At the r2SCAN ΔSCF level, Mg on Zn's site next to W on In's site in InGaZnO4 (P2/m) (Ga and Zn ordered in rows, charge +3, on the In site with 6 O at 2.15 to 2.21 Å, atom: W with 6 O at 1.87 to 2.05 Å, part of the defect) (remark: such values missed their lab check, which had only other elements; less sure, as charge may have moved towards the hole) shows a core-level W 4f binding-energy shift (relative to W on Ga's site at charge +3) of -0.35 eV and a final-state (screening) part of the W 4f shift (relative to W on Ga's site at charge +3) of -0.17 eV. According to r2SCAN+rVV10//rev-vdW-DF2, the reaction AlCpI* → Al(Cp)* + I* on Al/Rh-terminated RhAl(110) (remark: the same calculation in rev-vdW-DF2 missed its lab check; the barrier may be far too high, as the path may not begin at the reactant's lowest pose) has an activation barrier from the adsorbed reactant of 0.64 eV. At the ωB97M-V without VV10//ωB97X-D3(BJ) level, gaseous RuH(CO)3 (name: tricarbonylhydridoruthenium) (remark: not checked against measurements) shows a mean static electronic polarizability of 12.6 Å³. According to DFT (r2SCAN), Rh on Al's site in alpha-Al2O3 (R-3c) (charge 0) has a Bader charge of O (mean over 6 atoms 2.0 Å from the defect's centre) of -1.48 e, a Bader charge of Al (one atom 2.6 Å from the defect's centre) of 2.51 e, a Bader charge of Al (mean over 3 atoms 2.8 Å from the defect's centre) of 2.51 e, a Bader charge of O (mean over 3 atoms 3.2 Å from the defect's centre) of -1.67 e and a Bader charge of Al (mean over 3 atoms 3.3 Å from the defect's centre) of 2.51 e.